Formula & Symmetry & Method & Remark & Total Fermi surface area, summed over both spins [Å⁻²] & Fermi velocity averaged over the Fermi surface [×10⁵ m/s] & N(EF) [states/(eV atom)] \\
\hline
half-Heusler MgNiSb & F-43m & TASK & not checked against measurements & 28.9 & 7.50 & 0.466 \\